Computed values

Calculations on an O atom (bonded to 1 In and 2 Ga; 3.08 Å from the defect) at an O vacancy holding one H (charge +1; as H on metal; the missing O was bonded to 1 In, 2 Ga and 1 Zn; nearest metals Zn at 1.9 Å, In at 2.0 Å, Ga at 2.4 Å, Ga at 2.9 Å and Ga at 3.2 Å) in amorphous In-Ga-Zn oxide (In:Ga:Zn = 1:2:1) with r²SCAN (remark: not checked against measurements; a learned potential made the glass; includes a lasting rearrangement of the glass; without the cell's charged background, about 0.2 eV higher per unit of positive charge; with the core hole its sign may differ) yield an initial-state O 1s binding-energy shift (relative to its element's mean in the defect-free film) of 0.46 eV and an initial-state O 1s binding-energy shift (relative to the same atom without the defect) of 0.13 eV.
Calculations on an O atom (neighbours Ga at 1.82 Å (which has 4 O), Zn at 2.01 Å (4 O), Zn at 2.01 Å (4 O), Zn at 2.09 Å (4 O)) in low-density a-InGaZnO$_{4}$ (ρ = 5.24 g/cm³) (defect-free, quenched sample 4, 1 eV broadening, energy scale calibrated to ZnO's measured peak) with r2SCAN with half a core hole (remark: not checked against measurements; a learned potential made the glass) yield a peak cross-section of the O K-edge absorption (the only peak) of 1.33 Mb.
With r2SCAN with a full core hole, we obtain for an O atom (neighbours Ga at 1.88 Å (which has 4 O), In at 2.13 Å (5 O), In at 2.20 Å (5 O), In at 2.59 Å (4 O); 2.74 Å from the defect) at an O vacancy (charge 0; the missing O was bonded to 2 In and 1 Zn; nearest metals In at 2.0 Å, Zn at 2.1 Å, In at 2.6 Å, In at 2.7 Å and Ga at 3.4 Å) in amorphous In-Ga-Zn oxide (In:Ga:Zn = 3:1:1) (remark: such values missed their lab check; a learned potential made the glass; it may ionize in a larger cell) a shift of the onset of the O K-edge absorption (relative to the same atom without the defect) of -0.53 eV and a shift of the centroid of the O K-edge absorption (relative to the same atom without the defect) of -0.31 eV.
Calculations on the gas-phase dissociative ionization e⁻ + Si(NMe2)(OMe) → Si(OMe)⁺ + NMe2 + 2 e⁻ with PBE0-D3(BJ)//ωB97X-D3(BJ) (remark: not checked against measurements) yield a thermochemical threshold energy at 0 K of 10.16 eV.
Calculations on silicon-on-lutetium-site plus lutetium monovacancy pair in LuSi (lutetium monosilicide) (space group Cmcm, no. 63) with r2SCAN + transition-state theory with r2SCAN vibrations (remark: this method missed its lab check on diffusion in compounds; its lowest form is 2 × Lu vacancy plus Si interstitial; a lower path may exist) yield a log10 of the defect's own diffusion coefficient in cm²/s at 300 °C (along b) of -19.4.
Calculations on B1 MgO ((001) film clamped to the lattice of NbN, space group I4/mmm, pseudocubic axes a ≤ b) with LDA (remark: not checked against measurements) yield a lattice constant a of 4.358 Å, a lattice constant b of 4.358 Å, a lattice constant c of 4.060 Å and a volume per formula unit of 19.28 Å³.
Calculations on the gas-phase reaction Al(C2H5)2Cl → Al(C2H5)(CH2)Cl + CH3 with PBE0-D3(BJ) (remark: not checked against measurements) yield a reaction enthalpy at 298 K of 340.2 kJ/mol and a reaction entropy at 298 K and 1 bar of 169 J/(mol K).
Calculations on a freestanding 1.73-nm-thick (111)-oriented thin film of NiAl (nickel monoaluminide) (space group Pm$\bar{3}$m, no. 221) (21 atomic layers, both faces Al-terminated, 300 K, current along [1-21]) with PBEsol on rescaled r2SCAN geometries (remark: not checked against measurements) yield a ballistic conductance per width of 16.2 G₀/nm, a ballistic conductance per cross-sectional area of 0.722 ×10¹⁵ S/m², a ratio to the bulk's ballistic conductance per area of 0.688 and a ratio to the bulk's conductivity (at the same constant relaxation time) of 0.601.
Calculations on the gas-phase ion-pair formation e⁻ + NiCl2(OH2) → NiCl2⁻ + H2O⁺ + e⁻ with PBE0-D3(BJ)//ωB97X-D3(BJ) (remark: not checked against measurements) yield a thermochemical threshold energy at 0 K of 10.31 eV.
Calculations on gaseous InMe(NCO) (name: (isocyanato)(methyl)indium) with ωB97M-V//ωB97X-D3(BJ) yield a In 5s share of the extra electron's orbital in the relaxed anion of 34 %, a In 5p share of the extra electron's orbital in the relaxed anion of 26 %, a C 2p share of the extra electron's orbital in the relaxed anion of 25 %, a share of the extra electron's orbital in the relaxed anion that lies outside the free atoms' occupied shells of 5 % and a root-mean-square radius of the extra electron's orbital in the relaxed anion of 2.2 Å.
With ωB97X-D3(BJ), we obtain for gaseous NCl2⁻ (triplet, in loosely held pieces, anion of: nitrogen dichloride) a harmonic wavenumber (mode 1 of 4 in ascending order) of 110 cm-1, a harmonic wavenumber (mode 2 of 4 in ascending order) of 111 cm-1, a harmonic wavenumber (mode 3 of 4 in ascending order) of 123 cm-1 and a harmonic wavenumber (mode 4 of 4 in ascending order) of 891 cm-1.
With transition-state theory on r2SCAN+rVV10, we obtain for bis(ethylcyclopentadienyl)ruthenium adsorbed on a full inhibitor layer of benzotriazole (bound by benzotriazole + OH* → C6H4N3* + H2O; 2.1 per nm²), less one molecule per cell, on a-SiO$_{2}$ with an OH site density of 4.1 sites/nm² (1.45 nm² cell, gas at 10 Pa) (remark: not checked against measurements; a better pose may have been missed; one patch of a glass that a learned potential made; the reference layer relaxed to a lower form; the slab has a lower form; with estimated vibrations) a log10 of the equilibrium fractional coverage by the intact molecule, ignoring reactions (250 °C) of -6.7.
Calculations on an O atom (bonded to 3 Ga at 1.84 to 2.00 Å) in non-crystalline In-Ga oxide of metal composition In:Ga = 1:1 (defect-free, quenched sample 4) with r2SCAN with semicore states (remark: such values missed their lab check; a learned potential made the glass) yield a quadrupole coupling C_Q of ¹⁷O of 4.06 MHz.
With ωB97M-V/SMD//B3LYP-D4, we obtain for the transition state in the aqueous oxidation of the Si-Si bond of SiH(SiH3)2-SiH3 (a cluster model of silicon) by HOCl (3 further explicit waters, etchant at 1 mol/L, one-step oxidation; at this point: 2 Si-O bonds form, Si-Si breaks and O-Cl breaks) a Si-Si Wiberg bond order (bond to the leaving group) of 0.78, an intrinsic atomic orbital charge on the central Si of -0.04 e, an intrinsic atomic orbital charge on the leaving Si of 0.61 e and a Si-O Wiberg bond order (forming bond) of 0.11.
With r2SCAN+rVV10//rev-vdW-DF2, we obtain for CH3CH2CH2 adsorbed on Si-terminated C54-TiSi2(111) (remark: the same calculation in rev-vdW-DF2 missed its lab check) a formation energy (against CH4(g) and H2(g)) of 1.58 eV.
Calculations on the etch step *Mo + *Br → MoBr(g) (the Mo is an adatom, and takes Br from the terrace) on Mo(110) with a terrace Br density of 0.9 per nm² (1.12 nm² cell) with rev-vdW-DF2//r2SCAN+rVV10 (remark: not checked against measurements; a higher saddle may lie on the way; a lower path may exist; the open-shell product is less sure) yield an overall barrier (largest rise from any state to a later one, desorption included) of 6.22 eV.
With ωB97M-V//ωB97X-D3(BJ), we obtain for the gas-phase dissociative ionization e⁻ + W(NtBu) → W + NtBu⁺ (rearranged) + 2 e⁻ (remark: not checked against measurements; unsure, as CCSD(T) disagrees; a ground state's spin is unsure) a thermochemical threshold energy at 0 K of 11.37 eV.
Calculations on the A step (close-packed, with a square microfacet) on the N-ended (111) surface of TiN (space group Fm-3m) (unreconstructed, one layer high, from the vicinal (335) surface with terraces 9.5 Å wide, second lowest-energy edge termination in PBEsol at midway chemical potentials, whose least coordinated atom is Ti with 3 neighbours, with 1.3 fewer N atoms per period than the crystal and its terraces would have) with LDA on rescaled PBEsol geometries (remark: such dipoles came out smaller than the few measured ones) yield a step dipole moment per period (positive if it lowers the work function) of 2.012 D.
Calculations on CH3O adsorbed on Al/Rh-terminated RhAl(110) with rev-vdW-DF2 (remark: this method missed its lab check) yield a formation energy (against CH4(g), H2O(g) and H2(g)) of 0.26 eV.
With PBEsol + Landauer transport, we obtain for the Σ41 (910)[001] symmetric tilt grain boundary in fcc Ir (remark: the same calculation in r2SCAN missed its lab check) a specific resistance of 0.378 fΩ m², a mean electron reflection probability of 43.6 % and a Landauer conductance per area of 1.153 ×10¹⁵ S/m².
With HSE06, we obtain for Zn/Ge co-substituted wurtzite AlN with cation-site fractions of 16.7% Zn and 16.7% Ge (stress-free, one quasi-random Al32Zn8Ge8N48 cell) (remark: this method missed its lab check) a computed band gap (counting any defect levels) of 3.24 eV.
With r2SCAN+rVV10, we obtain for the ligand transfer O* + NbF5 → O-NbF4* + F*, which hands F to a top Zn atom (originally bonded to 3 O) on unmodified (10$\bar{1}$0) surface of B4-type (wurtzite) ZnO (1.34 nm² cell) a Bader charge of the reacting Zn atom at the transition state of 1.35 e, a Bader charge of the reacting O atom at the transition state of -1.18 e, a Bader charge of the reacting Nb atom at the transition state of 2.98 e and a Bader charge of the reacting F atom at the transition state of -0.75 e.
Calculations on an adlayer of atomic H on Si-terminated tetragonal WSi2(112) (1.24 nm² cell) with RPBE//rev-vdW-DF2 (remark: not checked against measurements; the surface itself rearranges) yield a mean formation energy per adsorbate (19.3 per nm², against H2(g)) of -0.01 eV.
With r2SCAN-D4//ωB97X-D3(BJ), we obtain for the NbH$_{3}$⁻ + H dissociation channel of electron attachment to an isolated NbH$_{4}$ molecule (remark: not checked against measurements) a thermochemical threshold energy at 0 K of 1.25 eV.
With r2SCAN+rVV10, we obtain for a free-standing (100) film of 6 cation layers cut from polar orthorhombic (Pca21) HfO2 (polar axis c, 1×2 cell, bare, doped with 1 La for Hf and 1 interstitial H per 51 Å² cell, dopants in the outermost cation layer) (remark: not checked against measurements; the doped film is only metastable) a solution energy (taking up hexagonal La2O3 and H2O and giving off monoclinic HfO2) of -2.245 eV per La and a change on doping in the vacuum-level step (face near the dopants minus far face) of -1.12 eV.
Calculations on yttrium-site molybdenum in Al$_{3}$YN$_{4}$ (space group Cm, no. 8) (an ordered alloy) with r2SCAN with HSE06 band edges yield a zero phonon line (hole capture at charge +1) of 2.03 eV, a relaxation energy (hole capture at charge +1) of 0.64 eV, a mean phonon energy (hole capture at charge +1) of 79 meV, a lower bound on the Huang Rhys factor (hole capture at charge +1) of 8.1, a classical barrier to nonradiative capture (hole capture at charge +1) of 0.74 eV and an emission width at 300 K (hole capture at charge +1) of 0.56 eV.
Calculations on an O atom (bonded to 3 In and 1 Zn; 3.12 Å from the defect) at interstitial H (charge -1; as a hydroxyl; nearest metals In at 2.6 Å, In at 2.6 Å, Zn at 2.7 Å, Zn at 2.8 Å and Zn at 3.0 Å) in amorphous In-Ga-Zn oxide (In:Ga:Zn = 2:1:2) with LAK on r2SCAN geometries (remark: such values missed their lab check; a learned potential made the glass; it may ionize in a larger cell; metals trap two of the electrons, and in HSE06 such forms are almost never as stable as charge +1; includes a lasting rearrangement of the glass) yield a quadrupole coupling C_Q of ¹⁷O of 3.01 MHz.
With transition-state theory on r2SCAN+rVV10, we obtain for the reaction Si2Cl6 → Si2Cl6* (between the inhibitors) at a full inhibitor layer of (dimethylamino)trimethylsilane (bound by SiMe3(NMe2) → SiC5H14N* + ½ H2; 2.0 per nm²) on bare (110) face of tungsten (1.48 nm² cell, gas at 10 Pa) (remark: not checked against measurements; from a constrained structure, not a true saddle; the inhibitors move aside, over an unknown barrier; the top may be a constrained point on the way into the layer; with estimated vibrations) a log10 of the prefactor of the reaction from the adsorbed state in s⁻¹ (400 °C) of 12.2 and a log10 of the rate constant of the reaction from the adsorbed state in s⁻¹ (400 °C) of 2.8.
Calculations on [Ti(C$_{2}$O$_{4}$)$_{2}$(OH)$_{2}$]²⁻ in aqueous solution (distorted octahedral, singlet, ligand bound by 4 carboxyl O; ligand, in any protonation state: oxalate) with ωB97M-V/SMD//B3LYP-D4 with no outer waters yield a HOMO energy of -9.932 eV, a LUMO energy (may be a diffuse state) of 0.300 eV, a continuum solvation energy of -720.7 kJ/mol and a dipole moment (about the center of mass) of 7.68 D.
With PBEsol (partly with r2SCAN force constants) + T-matrix and Boltzmann transport, we obtain for aluminum-site sodium in α-aluminium oxide (charge -2, no free-carrier scattering, 1e20 defects/cm³) (remark: the same calculation in r2SCAN missed its lab check on dopants that give free carriers; the defect's scattering is probably a little low) a mean phonon-defect scattering rate from the force-constant change alone (2 THz) of 0.43 ns⁻¹, a mean phonon-defect scattering rate from the force-constant change alone (3 THz) of 2.3 ns⁻¹, a mean phonon-defect scattering rate from the force-constant change alone (4 THz) of 8.6 ns⁻¹, a mean phonon-defect scattering rate from the force-constant change alone (6 THz) of 97 ns⁻¹, a mean phonon-defect scattering rate from the force-constant change alone (8 THz) of 110 ns⁻¹ and a mean phonon-defect scattering rate from the force-constant change alone (12 THz) of 160 ns⁻¹.
With harmonic transition-state theory on RPBE//rev-vdW-DF2, we obtain for cleavage of the Al–N(CH$_{3}$)$_{2}$ bond in adsorbed Al(N(CH$_{3}$)$_{2}$)I2, yielding AlI$_{2}$* + N(CH$_{3}$)$_{2}$*, on Al/Sc-terminated Al$_{3}$Sc(111) a log10 of the forward rate constant in s⁻¹ (200 °C) of 6.6, a log10 of the forward rate constant in s⁻¹ (300 °C) of 7.8, a log10 of the forward rate constant in s⁻¹ (400 °C) of 8.7, a log10 of the backward rate constant in s⁻¹ (300 °C, per site at unit coverages) of 11.0 and a log10 of the reaction probability per collision from the gas (300 °C) of -2.2.
Calculations on isolated W atom on free-standing monolayer 1H-MoS$_{2}$ stretched biaxially by 2%, with two closest-spaced S vacancies on opposite faces (where it lands) with r2SCAN+rVV10 yield a Bader charge of W of 0.36 e, a Hirshfeld moment of W of 0.00 μB, a net spin moment of 0 μB, a shortest W-Mo distance of 2.40 Å and a shortest W-S distance of 2.61 Å.